W3Mo2 (space group C2/m) was studied in DFT-PBEsol, where its mean density of states in a window of roughly ±0.2 eV centred on E_F equals 0.524 states/eV per atom.